First-principles data

Task: estimate the r2SCAN+rVV10 result for MnI2 (manganese(II) iodide) (space group #72).
Answer: cell volume per atom 39 Å^3/atom

Q: What does r2SCAN give for Al3Li3Te2O12 (space group #146)?
A: The cell volume per atom is 9 Å^3/atom.